Compound & Symmetry & Functional & Result & lab value \\
\hline
C16H13ClN2S & P-1 & r²SCAN+rVV10 shifted to the HSE06 gap & n(0) 1.99; high-frequency dielectric constant 3.98; index of refraction at 589 nm 2.30; Δn (long-wavelength limit) 0.729; refractive-index anisotropy at 589 nm 1.329; direct absorption onset at α = 1 μm⁻¹ 2.45 eV & - \\
BaCuOsO6 & C2 & r²SCAN shifted to the HSE06 gap & n(0) 2.78; high-frequency dielectric constant 7.75; index of refraction at 589 nm 2.56; Δn (long-wavelength limit) 0.810; refractive-index anisotropy at 589 nm 1.052; direct absorption onset at α = 1 μm⁻¹ 1.38 eV & - \\
RbAg$_2$Cd$_2$Cl$_7$ & #139 & r²SCAN+rVV10 shifted to the HSE06 gap & n(0) 1.86; high-frequency dielectric constant 3.45; index of refraction at 589 nm 1.89; Δn (long-wavelength limit) 0.022; refractive-index anisotropy at 589 nm 0.027; direct absorption onset at α = 1 μm⁻¹ 4.37 eV & - \\
MnGaICl4 & C2/m & r²SCAN+U+rVV10 shifted to the HSE06 gap & n(0) 1.81; high-frequency dielectric constant 3.26; index of refraction at 589 nm 1.85; Δn (long-wavelength limit) 0.123; refractive-index anisotropy at 589 nm 0.144; Abbe no. 26 & - \\
BiVO$_4$ & #63 & r²SCAN shifted to the HSE06 gap & n(0) 2.18; high-frequency dielectric constant 4.74; index of refraction at 589 nm 2.27; Δn (long-wavelength limit) 0.078; refractive-index anisotropy at 589 nm 0.084; Abbe no. 16 & BiVO4 (phase not stated): refractive index = 2.45 (at 670 nm, mean index) \\
Y$_6$AgSi$_2$S$_{14}$ & #1 & r²SCAN shifted to the HSE06 gap & n(0) 2.86; high-frequency dielectric constant 8.20; index of refraction at 589 nm 2.70; Δn (long-wavelength limit) 0.309; refractive-index anisotropy at 589 nm 0.134; direct absorption onset at α = 1 μm⁻¹ 0.80 eV & - \\
CsFe2PuCl8 & C2 & r²SCAN+U+rVV10 shifted to the HSE06 gap & n(0) 1.69; high-frequency dielectric constant 2.85; index of refraction at 589 nm 1.71; Δn (long-wavelength limit) 0.047; refractive-index anisotropy at 589 nm 0.049; Abbe no. 34 & - \\
TlSrUBr$_6$ & #163 & r²SCAN+U shifted to the HSE06 gap & n(0) 1.82; high-frequency dielectric constant 3.30; index of refraction at 589 nm 1.88; Δn (long-wavelength limit) 0.024; refractive-index anisotropy at 589 nm 0.026; Abbe no. 16 & - \\
C$_4$H$_9$Br$_3$FMnN & #4 & r²SCAN+rVV10 shifted to the HSE06 gap & n(0) 1.72; high-frequency dielectric constant 2.96; index of refraction at 589 nm 1.74; Δn (long-wavelength limit) 0.044; refractive-index anisotropy at 589 nm 0.049; Abbe no. 43 & - \\
LiCeSn2Br8 & P2/m & r²SCAN+U shifted to the HSE06 gap & n(0) 1.99; high-frequency dielectric constant 3.95; index of refraction at 589 nm 2.06; Δn (long-wavelength limit) 0.010; refractive-index anisotropy at 589 nm 0.014; Abbe no. 19 & - \\
Tl$_2$SrCdCl$_6$ & #148 & r²SCAN+rVV10 shifted to the HSE06 gap & n(0) 1.86; high-frequency dielectric constant 3.44; index of refraction at 589 nm 1.90; Δn (long-wavelength limit) 0.029; refractive-index anisotropy at 589 nm 0.031; Abbe no. 29 & - \\
CuAl$_2$(SeO$_3$)$_4$ & #14 & r²SCAN+rVV10 shifted to the HSE06 gap & n(0) 1.79; high-frequency dielectric constant 3.21; index of refraction at 589 nm 1.82; Δn (long-wavelength limit) 0.033; refractive-index anisotropy at 589 nm 0.038; Abbe no. 46 & - \\
C$_{14}$H$_{11}$F$_6$N$_2$OP & #2 & r²SCAN+rVV10 shifted to the HSE06 gap & n(0) 1.81; high-frequency dielectric constant 3.27; index of refraction at 589 nm 1.95; Δn (long-wavelength limit) 0.618; refractive-index anisotropy at 589 nm 0.877; direct absorption onset at α = 1 μm⁻¹ 2.91 eV & - \\
SrInAlS$_4$ & #63 & r²SCAN+rVV10 shifted to the HSE06 gap & n(0) 2.13; high-frequency dielectric constant 4.54; index of refraction at 589 nm 2.22; Δn (long-wavelength limit) 0.103; refractive-index anisotropy at 589 nm 0.121; direct absorption onset at α = 1 μm⁻¹ 3.16 eV & - \\
TlPO4 & Cmcm & r²SCAN shifted to the HSE06 gap & n(0) 1.85; high-frequency dielectric constant 3.41; index of refraction at 589 nm 1.89; Δn (long-wavelength limit) 0.080; refractive-index anisotropy at 589 nm 0.087; direct absorption onset at α = 1 μm⁻¹ 4.26 eV & - \\
Ag$_3$(AsF$_6$)Br$_2$ & #12 & r²SCAN shifted to the HSE06 gap & n(0) 1.78; high-frequency dielectric constant 3.16; index of refraction at 589 nm 1.82; Δn (long-wavelength limit) 0.092; refractive-index anisotropy at 589 nm 0.102; Abbe no. 28 & - \\